compound	space group	theory	result
Li$_2$Ni$_3$GaO$_8$	C2/m	r2SCAN+U	volume 9.4 Å³/atom
Sc$_4$ZrAl$_5$	P4/mmm	r2SCAN	bulk modulus 86 GPa